{"compound": "Cu substituting for In near the a-HfO2/a-In2O3 interface", "system": "in the amorphous In2O3, 3.2 Å away from interface 1", "method": "TASK", "remark": "one site in one model; one charge is only metastable; the glass itself may hold the carrier; includes a wider rearrangement of the stack; involves a charge at which the stack's own anions bond to each other", "transition level above valence band of amorphous In2O3 (+4/+3) [eV]": -0.70, "transition level above valence band of amorphous In2O3 (+1/0) [eV]": -0.52}